Calculated properties

transition-state theory on PBE0-D3(BJ) with Lindemann falloff run on gas-phase reaction W((CH3)3CN)2(N(CH3)2)2 → W((CH3)3CN)2(CH3NCH2) + HN(CH3)2 (remark: the same calculation in ωB97M-V missed its lab check on main-group rates; the saddle lies below the separated products; a species has a lower, rearranged form) finished: decadic logarithm of the maximum rate coefficient in s⁻¹ at 300 °C in 100 Pa of N2 = -5.3
a collision-limit estimate on ωB97M(2)//PBE0-D3(BJ) with Lindemann falloff run on gas-phase reaction MoCl5 → MoCl4 + Cl (remark: not checked against measurements) finished: decadic logarithm of the maximum rate coefficient in s⁻¹ at 300 °C in 100 Pa of N2 = -1.0
a collision-limit estimate on PBE0-D3(BJ) with Lindemann falloff run on gas-phase reaction MoOCl → MoO + Cl (remark: not checked against measurements) finished: decadic logarithm of the maximum rate coefficient in s⁻¹ at 300 °C in 100 Pa of N2 = -31.7
a collision-limit estimate on PBE0-D3(BJ) with Lindemann falloff run on gas-phase reaction Cl2 → 2 Cl (remark: not checked against measurements) finished: decadic logarithm of the maximum rate coefficient in s⁻¹ at 300 °C in 100 Pa of N2 = -15.1
a collision-limit estimate on PBE0-D3(BJ) with Lindemann falloff run on the gas-phase reaction Sc(Me-amd)3 → Sc(CH3NC(CH3)NCH2)(Me-amd)2 + H, Me-amd: N,N'-dimethylacetamidinate (remark: not checked against measurements) finished: decadic logarithm of the maximum rate coefficient in s⁻¹ at 300 °C in 100 Pa of N2 = -14.8
a collision-limit estimate on PBE0-D3(BJ) with Lindemann falloff run on the gas-phase reaction CH3CH2CH2CH2CH3 → CH3CH2CH2CH2 + CH3 (remark: not checked against measurements) finished: decadic logarithm of the maximum rate coefficient in s⁻¹ at 300 °C in 100 Pa of N2 = -13.4
a collision-limit estimate on CCSD(T)//PBE0-D3(BJ) with Lindemann falloff run on the gas-phase reaction CHCCHO → CHCCO + H (remark: not checked against measurements) finished: decadic logarithm of the maximum rate coefficient in s⁻¹ at 300 °C in 100 Pa of N2 = -18.5
a collision-limit estimate on r2SCAN-D4//PBE0-D3(BJ) with Lindemann falloff run on gas-phase reaction SiH3CH3 → CH3 + SiH3 (remark: not checked against measurements) finished: decadic logarithm of the maximum rate coefficient in s⁻¹ at 300 °C in 100 Pa of N2 = -13.6
a collision-limit estimate on r2SCAN-D4//PBE0-D3(BJ) with Lindemann falloff run on gas-phase reaction CH3CHCHN(CH3)CH3 → CH3CHCHNCH3 + CH3 (remark: not checked against measurements) finished: decadic logarithm of the maximum rate coefficient in s⁻¹ at 300 °C in 100 Pa of N2 = -2.7
a collision-limit estimate on CCSD(T)//PBE0-D3(BJ) with Lindemann falloff run on gas-phase reaction CH2CCO → CH2C + CO (remark: not checked against measurements) finished: decadic logarithm of the maximum rate coefficient in s⁻¹ at 300 °C in 100 Pa of N2 = -1.9
a collision-limit estimate on ωB97M(2)//PBE0-D3(BJ) with Lindemann falloff run on gas-phase reaction SiH3Cl → SiH3 + Cl (remark: not checked against measurements) finished: decadic logarithm of the maximum rate coefficient in s⁻¹ at 300 °C in 100 Pa of N2 = -26.8
a collision-limit estimate on ωB97M-V//PBE0-D3(BJ) with Lindemann falloff run on gas-phase reaction Al(CH2CHCH2)(N(CH3)2)2 → Al(N(CH3)2)2 + CH2CHCH2 (remark: not checked against measurements) finished: decadic logarithm of the maximum rate coefficient in s⁻¹ at 300 °C in 100 Pa of N2 = -8.0
a collision-limit estimate on ωB97M(2)//PBE0-D3(BJ) with Lindemann falloff run on gas-phase reaction MoHCp(CO)3 → MoH(CO)3 + Cp (remark: not checked against measurements; far from the other functionals) finished: decadic logarithm of the maximum rate coefficient in s⁻¹ at 300 °C in 100 Pa of N2 = -27.8
a collision-limit estimate on r2SCAN-D4//PBE0-D3(BJ) with Lindemann falloff run on gas-phase reaction PtCl2 → PtCl + Cl (remark: not checked against measurements; spin-orbit coupling is treated only roughly; the program warned about an electronic state) finished: decadic logarithm of the maximum rate coefficient in s⁻¹ at 300 °C in 100 Pa of N2 = -23.2
a collision-limit estimate on PBE0-D3(BJ) with Lindemann falloff run on gas-phase reaction HfCp2Cl2 → HfCpCl2 + Cp (remark: not checked against measurements) finished: decadic logarithm of the maximum rate coefficient in s⁻¹ at 300 °C in 100 Pa of N2 = -13.0
a collision-limit estimate on CCSD(T)//PBE0-D3(BJ) with Lindemann falloff run on the gas-phase reaction RhF5 → RhF4 + F (remark: not checked against measurements; a large T1 diagnostic) finished: decadic logarithm of the maximum rate coefficient in s⁻¹ at 300 °C in 100 Pa of N2 = 2.0